We ran HSE06@PBE on In₃P₂As [P3m1] and found that its theoretical band gap is 0.87 eV.
In experiments on unstrained Fe (Im-3m), the ordered moment is 2.18 μB (for Fe, net of 3d and 4s parts, neutron diffraction). When iron [Im3̄m] (ε_biax = +0.8% in the (001) plane) is calculated with WC, the density of states within about 0.2 eV of the Fermi level is 0.927 states/eV per atom, the mean Fermi velocity is 4.377 10⁵ m/s, the spin polarisation near the Fermi level is 39.53 % and the largest spin moment on one atom is 2.048 μB.